compound, case, theory, remark, result
one Xe atom on free-standing graphene with a six-atom hole (one ring), in its physisorption well, rev-vdW-DF2 on r2SCAN+rVV10 geometries, -, "μ_anti,max (PAW sphere) 0.52 μB; magnitude of the largest atomic moment in its PAW sphere 0.52 μB"
Mn in place of one Ti atom 2.2 Å below the TiN(100) surface, -, rev-vdW-DF2, -, h_Mn above the clean-surface top atomic plane -2.20 Å; off-centre displacement of the manganese atom 0.00 Å; Mn–N nearest-neighbour distance 2.09 Å; Mn–Ti nearest-neighbour distance 2.91 Å; net Bader charge of Mn 1.15 e; change in the slab's total magnetization 3.6 μB
Ta_Ge-doped rutile-type GeO₂ (P42/mnm) at 6.25% Ge-site occupancy (2.2×10^21 cm^-3), "periodic charge-neutral doping, pristine r2SCAN lattice constants, SOC not included", HSE06 on r2SCAN geometries, not checked against measurements, Ta contribution to the conduction band minimum 0.9 %; conduction band edge spin splitting (minority minus majority) 0.014 eV
am-SiO₂ with a surface F concentration of 4.1 at./nm², "N atom (bonded to 2 C and Hf; N-C 1.45 to 1.46 Å, N-Hf 2.09 Å) of intact adsorbed HfCp(NMe2)3, surface concentration Γ = 0.69 nm⁻²", HSE06 ΔSCF on r2SCAN+rVV10 geometries, "not checked against measurements; one small patch, and a learned potential made the glass; the surface is metastable, as it has a lower form", "N 1s core-level shift (CLS) vs. N bonded to 2 C and Hf in gas-phase CpHf(NMe2)3, averaged over 3 such atoms 0.48 eV"